compound; theory; remark; result
Al₂O₃-La₂O₃-Y₂O₃ glass (molar ratio 66:22:12); r2SCAN+rVV10; a learned potential made the glass; mass density (ρ) 4.22 g/cm³
Hf₀.₈Mg₀.₁₂Sr₀.₀₈O₁.₆₄N₀.₁ glass; r2SCAN+rVV10; a learned potential made the glass; "mean Born charge of Hf 4.84 e; mean Born charge of Mg 2.19 e; mean Born charge of N -3.04 e; mean Born charge of O -2.46 e; mean Born charge of Sr 2.65 e"
In₂O₃-SnO₂ glass (49.6 mol% SnO₂, balance In₂O₃); r2SCAN+rVV10; a learned potential made the glass; "mean Born charge of In 3.31 e; mean Born charge of O -2.13 e; mean Born charge of Sn 4.04 e"
amorphous Zn48Sn35Ga17 oxide; r2SCAN+rVV10; a learned potential made the glass; "constant-volume specific heat (harmonic approximation, 100 K) 0.194 J/(g K); constant-volume specific heat (harmonic approximation, 150 K) 0.282 J/(g K); constant-volume specific heat (harmonic approximation, 200 K) 0.349 J/(g K); constant-volume specific heat (harmonic approximation, 250 K) 0.399 J/(g K); constant-volume specific heat (harmonic approximation, 300 K) 0.435 J/(g K); constant-volume specific heat (harmonic approximation, 400 K) 0.482 J/(g K)"